- (11-20) rhombohedral CrFrSe2 surface (R3m), 5.8 Å film: r²SCAN+SOC surface energy per unit area 0.36 J m⁻²
- monoclinic ordered Sn0.125Ge0.5625Si0.3125 (Cm), Ga at the Ge position (site 2 of 9), 1 in 27: GFN1-xTB (tight binding) average DOS within approximately ±0.4 eV of the Fermi level 0.128 states/eV per atom
- orthorhombic VAl2O5 (Cmcm): PBEsol average DOS within approximately ±0.4 eV of the Fermi level 0.343 states/eV per atom, spin polarisation in the vicinity of the Fermi level 98.59 %, maximum atom-resolved spin moment 0.797 Bohr magnetons
- triclinic Ni5Sb2 (P-1), Au at the Ni position (site 3 of 4), 1 in 20: HSE06 (remark: doubtful: the cells may differ in a second way, such as a distortion that only some of them made, so their differences needn't come from the stated change) average DOS within approximately ±0.4 eV of the Fermi level 0.465 states/eV per atom
- tetragonal ZnRhRuTi (P4mm): PET-MAD-S 1.6 (machine-learned potential) bulk modulus B 188 GPa
- cubic Mo2Ta (Fd-3m): PET-OMAD-S (machine-learned potential) bulk modulus B 232 GPa
- monoclinic Ir6MnTi5 (P2/m): HSE06 (remark: not the ground state) average DOS within approximately ±0.4 eV of the Fermi level 0.392 states/eV per atom, spin polarisation in the vicinity of the Fermi level -12.43 %, maximum atom-resolved spin moment 4.277 Bohr magnetons
- monoclinic KH3Cu2P2O8F2 (C2/m), neutral O-site vacancy (site 2 of 3), 36-atom cell: PBEsol cell spin magnetic moment 4 Bohr magnetons, maximum atom-resolved spin moment 0.655 Bohr magnetons
- monoclinic Cd7MnAs16 (C2), middle pair: PET-OMat-S (machine-learned potential) pair interaction energy E_int (negative values indicate attraction) -0.075 eV
- tetragonal ordered NiZr0.875Ti0.125 (I4/mmm): r2SCAN atomic volume 16.1 Å3/atom
- tetragonal AgH4WNS4 (I-4), Si at the N position, 1 in 4: N12 (remark: doubtful: it includes the strain energy of another functional's geometry) substitution energy E_sub 3.93 eV
- rhombohedral GaLaO3 (R-3c), Sr at the La position, 1 in 8: r2SCAN (remark: doubtful) cell spin magnetic moment 0.335 Bohr magnetons, maximum atom-resolved spin moment 0.024 Bohr magnetons
- (110) tetragonal Al3Ru2 surface (I4/mmm), 6.5 Å film: optB88-vdW (remark: doubtful: it includes the strain energy of another functional's geometry) surface energy per unit area 2.08 J m⁻²
- (010) monoclinic VNbC surface (C2/m), 9.0 Å film: r²SCAN+D3(BJ)-ATM (remark: doubtful: it includes the strain energy of another functional's geometry) surface energy per unit area 3.33 J m⁻²
- monoclinic ordered Pt2Ge0.2Si0.8 (C2/m): r2SCAN shortest interatomic distance 2.441 Å
- monoclinic Al4MgO7 (C2/c), neutral Al-site vacancy (site 1 of 2), 48-atom cell: r2SCAN calculated largest Eg near the Fermi energy 3.604 eV, calculated occupied-unoccupied gap 0.593 eV